Calculated properties

## Ta4AlC3(0001)/ZnTe(110)
r2SCAN+rVV10 results
shortest distance across: 2.65 Å
interface dipole: 0.919 eV

## GaAs/MgS1−xSex (x = 0.0625) heterojunction on a (110) GaAs substrate
HSE06 with spin–orbit coupling results
remark: this method failed a lab check: barrier for electrons
electron barrier from the first layer into the second: 0.509 eV

## Co2MnGe(111)/AgScSe2(0001)
r2SCAN+rVV10 results
shortest distance across: 2.44 Å
interface dipole: 0.613 eV

## Fd-3m ZnAl2O4(100) on Pm-3m SrTiO3(100), fit 2
r2SCAN+rVV10 results
work of separation: 2.36 J/m²
shortest distance across: 1.87 Å
interface dipole: 1.56 eV

## Au(111) on YAlO3(001) (orthorhombic perovskite structure)
r2SCAN+rVV10 results
remark: this method failed a lab check: a work of adhesion's change between two substrates
work of separation: 0.870 J/m²
work of adhesion (at most twice the metal's surface energy): 0.871 J/m²
contact angle: 107 degrees

## BaZrO3/LaInO3 on BaZrO3(001)
a dielectric-dependent hybrid with spin–orbit coupling results
hole barrier from the first layer into the second: -0.288 eV
calculated first layer's gap: 5.16 eV
calculated second layer's gap: 4.64 eV

## film of Nb on AlSb(110)
r2SCAN with HSE06 band edges results
remark: this method failed a lab check: a barrier's change between two contacts on one III–V crystal; this method failed a lab check: a barrier's change between two nitrides or other such compounds on Si or Ge
electron barrier: 0.745 eV
hole barrier: 0.826 eV

## Au(111)/IrF3(0001)
r2SCAN+rVV10 results
shortest distance across: 2.55 Å

## ZnGeAs2(100)/Si(110), fit 3
r2SCAN+rVV10 results
work of separation: 1.82 J/m²
shortest distance across: 2.38 Å
interface dipole: -0.777 eV

## CaCN2(01-12)/cubic ZnS(110)
r2SCAN+rVV10 results
work of separation: 1.03 J/m²
shortest distance across: 2.16 Å
interface dipole: -2.17 eV

## AgI(110)/Si(100) heterostructure, fit 2
r2SCAN+rVV10 with HSE06 band edges results
valence offset (film less substrate): -0.879 eV
conduction offset (film less substrate): 0.281 eV

## film of W2C(111) on RbO(011)
r2SCAN+rVV10 with HSE06 band edges results
remark: this method failed a lab check: a barrier's change between two metals on one substrate
electron barrier: 2.61 eV
hole barrier: 0.893 eV

## amorphous AlInO3 on GaN
r2SCAN with hybrid band edges results
remark: a learned potential made the glass; this method failed a lab check: barrier for electrons
electron barrier: -0.414 eV

## Ge2Sb2Te5(0001)/ferroelectric orthorhombic HfO2(100)
r2SCAN+rVV10 results
work of separation: 0.356 J/m²
shortest distance across: 3.17 Å
interface dipole: -0.435 eV

## film of MgPd(100) on BiOBr(001)
r2SCAN+rVV10 with HSE06 band edges results
remark: this method failed a lab check: a barrier's change between two metals on one substrate
electron barrier: -0.480 eV
hole barrier: 3.27 eV

## Si0.75Ge0.125Sn0.125/Si0.75Ge0.25 on Si0.65625Ge0.34375(001)
HSE06 with spin–orbit coupling results
electron barrier from the first layer into the second: -0.0177 eV
hole barrier from the first layer into the second: 0.291 eV
calculated first layer's gap: 0.693 eV
calculated second layer's gap: 0.967 eV

## MgNb2O6(100)/monoclinic HfZrO4(102) [ferroelectric hafnia (210)] heterostructure
r2SCAN+rVV10 with HSE06 band edges results
valence offset (film less substrate): -0.541 eV
conduction offset (film less substrate): -1.08 eV

## Cu13Ag7 (#1)
r2SCAN results
magnetic moment: 0.0 μB per atom

## bilayer KRe2O4F7
r2SCAN+rVV10 results
remark: this method failed a lab check: normal stiffness
normal stiffness: 64.3 GPa/nm

## Ti5Al2C3(0001)/ZrSi(111)
r2SCAN+rVV10 results
work of separation: 3.69 J/m²
shortest distance across: 2.52 Å
contact potential: 0.670 eV

## HfSiS(001)/SrTa4O11(11-22)
r2SCAN+rVV10 results
remark: this method failed a lab check: work of separation
work of separation: 0.555 J/m²

## Hf5Ga2C3 (R-3m)
r2SCAN results
formation energy: -0.9 eV per atom

## Pt(111)/MgIn2S4(100), fit 2
r2SCAN+rVV10 results
shortest distance across: 2.22 Å
interface dipole: 0.109 eV

## In(110)/V3S(110)
r2SCAN+rVV10 results
work of separation: 2.02 J/m²
shortest distance across: 2.75 Å
contact potential: 0.529 eV

## film of Sr on CdS(0001)
r2SCAN with HSE06 band edges results
remark: this method failed a lab check: a barrier's change between two contacts on one III–V crystal; this method failed a lab check: a barrier's change between two nitrides or other such compounds on Si or Ge
electron barrier: 1.75 eV
hole barrier: 0.412 eV

## rhombohedral GeTe(11-20)/trigonal SiO2(01-11), fit 3
r2SCAN+rVV10 results
work of separation: 0.167 J/m²
shortest distance across: 1.84 Å
interface dipole: -0.0432 eV

## cubic ZnS(111)A/CaF2(111) heterostructure, fit 3
r2SCAN+rVV10 with HSE06 band edges results
valence offset (film less substrate): 4.45 eV
conduction offset (film less substrate): -1.64 eV

## TaC(100)/GaAs(110)
r2SCAN+rVV10 results
shortest distance across: 2.73 Å
interface dipole: -1.08 eV

## SnO(001)/Ar(100)
r2SCAN+rVV10 results
work of separation: 0.141 J/m²
shortest distance across: 4.40 Å
interface dipole: 0.135 eV

## YOI on HfS3
r2SCAN+rVV10 with HSE06 band edges results
remark: this method failed a lab check: barrier for holes
hole barrier from the lower sheet into the upper: 0.288 eV

## MnNi7As2 (#139)
r2SCAN results
formation energy: -0.2 eV per atom

## Pnma SrCO3(100) on P-3m1 HfSe2(0001)
r2SCAN+rVV10 results
work of separation: 0.250 J/m²
shortest distance across: 2.97 Å
interface dipole: 0.124 eV